formula; space group; case; theory; result
Li2MnSiSe4; I-42m; -; PBEsol+DMFT; "largest lasting moment of a d shell in the paramagnet 4.788 μB; largest instantaneous moment of a d shell 4.810 μB"
Br6Na2Ru; R-3; -; PBEsol+DMFT; "largest lasting moment of a d shell in the paramagnet 1.763 μB; largest instantaneous moment of a d shell 2.156 μB"
AsFeMn2; F-43m; +3% isotropic strain within the (110) plane; PBEsol+DMFT; "largest lasting moment of a d shell in the paramagnet 2.851 μB; largest instantaneous moment of a d shell 3.141 μB"
Co3Ni4; I4/mmm; uniaxially strained by +0.8% along [001]; PBEsol+DMFT; "largest lasting moment of a d shell in the paramagnet 1.035 μB; largest instantaneous moment of a d shell 1.657 μB; mass enhancement of the quasiparticles 2.321"
AgAu6Fe2; C2/m; -; PBEsol+DMFT; "largest lasting moment of a d shell in the paramagnet 2.753 μB; largest instantaneous moment of a d shell 2.853 μB"
Ni2PdPt2Ru; I-4m2; -; PBEsol+DMFT; "largest lasting moment of a d shell in the paramagnet 0.301 μB; largest instantaneous moment of a d shell 1.597 μB; mass enhancement of the quasiparticles 1.502"
Cl6Ni2Pb; P-31m; -; PBEsol+DMFT; "largest lasting moment of a d shell in the paramagnet 1.875 μB; largest instantaneous moment of a d shell 1.909 μB"
RuInO4; P21/c; +3% biaxial strain in the (001) plane, other dimensions held; PBEsol+DMFT; "largest lasting moment of a d shell in the paramagnet 2.348 μB; largest instantaneous moment of a d shell 2.675 μB"
CrO2Sr; P4/mmm; -; PBEsol+DMFT; "largest lasting moment of a d shell in the paramagnet 3.818 μB; largest instantaneous moment of a d shell 3.892 μB"
Al2FeMn4O; P-3m1; -; PBEsol+DMFT; "largest lasting moment of a d shell in the paramagnet 3.139 μB; largest instantaneous moment of a d shell 3.432 μB"
CrIr6Mo; P4/mmm; -; PBEsol+DMFT; "largest lasting moment of a d shell in the paramagnet 1.957 μB; largest instantaneous moment of a d shell 2.715 μB"
Co2GaPd2Sb; P-6m2; -; PBEsol+DMFT; "largest lasting moment of a d shell in the paramagnet 0.467 μB; largest instantaneous moment of a d shell 1.464 μB; mass enhancement of the quasiparticles 1.614"